r²SCAN+rVV10 run on film of BaAl2O4(0001) on Sb2Te3(0001) finished: ideal work of separation = 0.43 J/m^2, closest atomic contact across the interface = 2.93 Å, interfacial dipole = 0.29 eV
r²SCAN+rVV10 run on film of HoNiSb(100) on Cu2ZnGeTe4(001) finished: ideal work of separation = 2.09 J/m^2, closest atomic contact across the interface = 2.35 Å
r²SCAN+rVV10 run on P6222 NbGe2(10-10) on Pnma CaH2(100) (remark: this method failed a lab check: work of separation) finished: ideal work of separation = 1.52 J/m^2
r²SCAN+rVV10 run on film of Ba3MgNb2O9(0001) on MoSe2(0001) finished: ideal work of separation = 0.47 J/m^2, closest atomic contact across the interface = 3.01 Å, interfacial dipole = -0.38 eV
r²SCAN+rVV10 run on film of Tl(0001) on delafossite-structured PtCoO2(01−12) finished: ideal work of separation = 1.25 J/m^2, work of adhesion (capped at twice the metal surface energy) = 0.94 J/m^2, contact angle (CA) = 0 deg, separation between the metal and substrate slabs = 2.02 Å
r²SCAN+rVV10 run on film of NiGe(001) on AlGa3N4(010) [wurtzite (11-20)] (remark: this method failed a lab check: work of separation) finished: ideal work of separation = 2.01 J/m^2
r²SCAN+rVV10 run on Pnnm CrB4(001) on P-3m1 CaZn2As2(0001) (remark: this method failed a lab check: work of separation) finished: ideal work of separation = 1.72 J/m^2
r²SCAN+rVV10 run on film of Na2S(110) on BaBr2(100) finished: ideal work of separation = 0.49 J/m^2, closest atomic contact across the interface = 2.64 Å, interfacial dipole = -1.01 eV
r²SCAN+rVV10 run on film of Zn2SnO4(011) [spinel (111)] on K3As(10-10) finished: ideal work of separation = 1.44 J/m^2, closest atomic contact across the interface = 2.50 Å, interfacial dipole = 2.34 eV
r²SCAN+rVV10 run on film of TmMg(100) on SrMg2As2(0001) (remark: this method failed a lab check: work of separation) finished: ideal work of separation = 1.60 J/m^2
r²SCAN+rVV10 run on film of CaSe(100) on t-ZrO2(001) finished: ideal work of separation = 0.49 J/m^2, closest atomic contact across the interface = 2.54 Å, interfacial dipole = -0.37 eV
r²SCAN+rVV10 run on P-3m1 BaMg2Sb2(0001) on P212121 BaSiO3(001) finished: ideal work of separation = 0.84 J/m^2, closest atomic contact across the interface = 1.95 Å, interfacial dipole = 2.26 eV
r²SCAN+rVV10 run on film of AgCu2PS4(110) on BaZnO2(0001) finished: ideal work of separation = 0.91 J/m^2, closest atomic contact across the interface = 1.92 Å, interfacial dipole = 2.12 eV
r²SCAN+rVV10 run on film of CdTe(110) on cubic ZnS(110) finished: ideal work of separation = 0.26 J/m^2, closest atomic contact across the interface = 2.67 Å, interfacial dipole = -0.32 eV
r²SCAN+rVV10 run on film of CaSe(100) on CuInSe2(110) finished: ideal work of separation = 0.34 J/m^2, closest atomic contact across the interface = 2.77 Å, interfacial dipole = -0.89 eV
r²SCAN+rVV10 run on film of MoP(10-11) on VNi3(112) finished: ideal work of separation = 4.64 J/m^2, closest atomic contact across the interface = 2.28 Å, contact potential difference V_CPD = -0.82 eV